DFT results

α-cristobalite SiO2(101) with 4.9 single silanols per nm², etch step (*O)3SiF + COF2(g) → (*O)2SiF2 + *OCOF (COF2 breaking the Si-O back bond), 1.63 nm² cell by HSE06-D3(BJ)//r2SCAN+rVV10 (remark: not checked against measurements) => ΔE_ads prior to reaction (< 0 when bound) -0.43 eV, energy change on forming the product from the separated reactants 0.12 eV, reaction energy at the most favourable site found (product relative to separated reactants) -0.05 eV